Calculated properties

According to DFT (r2SCAN), MoCrAl$_{2}$B$_{2}$ (Amm2) has a K$_{0}$ of 214 GPa. According to r2SCAN+rVV10, Ta$_{5}$W$_{3}$ (Im-3m) (treated as non-magnetic) has a K$_{0}$ of 249 GPa. According to r2SCAN+U, VMo$_{3}$O$_{6}$ (R3) has a K$_{0}$ of 205 GPa. According to DFT (r2SCAN), Sc$_{2}$ZrN$_{3}$ (C2/m) has a K$_{0}$ of 229 GPa. At the DFT (r2SCAN) level, MnFe$_{3}$Ga$_{2}$ (Cmmm) shows a K$_{0}$ of 125 GPa. At the r2SCAN+rVV10 level, Si$_{2}$BP (I-42d) shows a K$_{0}$ of 127 GPa. According to DFT (r2SCAN), TaRuPd2 (P4/mmm) has a K$_{0}$ of 254 GPa. According to DFT (r2SCAN), PbS3 (P21/m) has a K$_{0}$ of 13 GPa.